Computed values

Task: estimate the GGA-PBE result for Zr4Si5Ge3 (space group Cm) (remark: doubtful: it includes the strain energy of another functional's geometry).
Answer: energy of mixing ΔE_mix (reference states: ZrGe2 and ZrSi2, both in space group Cmcm) 13.92 meV atom⁻¹